Calculations on GaFeI6 in Cm with PBEsol0 yield a net spin moment of 0.62 μB/atom. Calculations on Si2C3 in C2/m (+1% uniaxial strain along [100]) with B1WC yield a theoretical band gap Eg of 2.01 eV.